Computed values

Cs2In2As2O in C2/m / PBEsol / lowest zone-center optical phonon frequency (negative if imaginary) 46.96 cm⁻¹
ordered PbS0.6Se0.4 in Fmmm, substitutional P on the S site (site 1 of 2), on 1 of 9 sublattice sites / LDA / theoretical widest gap in the density of states around EF 0.257 eV / theoretical E_LUMO − E_HOMO 0.000 eV
Sc5PSe4 in I4/m / HSE06 (remark: doubtful: it includes the strain energy of another functional's geometry) / formation energy per atom -1.80 eV atom⁻¹
ordered Sn0.5Ge0.5 in P2_1, (001) surface plane, hydrogen-terminated film, 15.1 Å thick / HSE06 / film thickness t between the outermost non-hydrogen atom centers 13.48 Å / smallest separation between two non-hydrogen atoms 2.483 Å
SrRuCuO5 in C2/c, neutral Ru on the Cu site, 32-atom simulation cell, with respect to the elemental phases / r2SCAN+SOC (remark: doubtful: it includes the strain energy of another functional's geometry) / energy of formation -1.49 eV
NaAgGa2Te4 in I-4 / MACE-MPA-0 (machine-learned potential) / Voigt–Reuss–Hill shear modulus 9.21 GPa / polycrystalline Young's modulus (Hill) 24.94 GPa / largest normal-mode wavenumber at the simulation cell's Brillouin-zone center 185.6 cm⁻¹ / νH 0.353 / vL (polycrystal) 2.900 km/s / transverse acoustic velocity vT in polycrystalline form 1.382 km/s
Cs2ZnCl3F2 in Amm2 / TM / theoretical Eg 0.00 eV
Zr8C5N3 in R-3m / HSE06 / formation energy per atom -1.39 eV atom⁻¹
V3Mo8 in C2/m, Cr substituting for V (site 2 of 2), 1 in 9 / r2SCAN / DOS near EF (about ±0.4 eV) 0.542 states/eV per atom
PtPb3Bi in P42/mnm, Sn substituting for Bi, 1 in 8 / r2SCAN / DOS near EF (about ±0.4 eV) 0.406 states/eV per atom
TlSbO3 in R-3, neutral vacancy on the Tl sublattice, 30-atom simulation cell, with respect to the elemental phases / TM (remark: doubtful: it includes the strain energy of another functional's geometry) / energy of formation 2.81 eV
Ba2CuGa3Ge4 in C222, substitutional Zn on the Ga site (4-fold site), on 1 of 9 sublattice sites / r2SCAN (remark: doubtful: the k-mesh, or the interpolation on it, may be too coarse) / cell length a 6.525 Å / unit-cell edge length b 6.551 Å